[r²SCAN] amorphous InGaZnO4 of low density (5.53 g/cm³), Zn atom (bonded to 4 O; 3.62 Å from the defect) at an O vacancy (charge 0; the missing O was bonded to 1 In, 1 Ga and 2 Zn; nearest metals In at 1.9 Å, Zn at 2.0 Å, Zn at 2.2 Å, Ga at 2.3 Å and Zn at 3.6 Å) (remark: such values missed their lab check; a learned potential made the glass): ⁶⁷Zn NMR quadrupolar coupling parameter C_Q = 21.3 MHz, asymmetry parameter of the nuclear quadrupole interaction = 0.17